| Compound | Space group | Method | Energy relative to the P4/nmm structure [meV/atom] |
|---|---|---|---|
| CoNi | R3̄m | PET-OMat-S (machine-learned potential) | 10.99 |